Computed values

Formula & Space group & Method & Volume per atom [Å³ per atom] \\
\hline
In$_{5}$AsP$_{4}$ & P2$_{1}$ & r²SCAN+rVV10 & 26.0 \\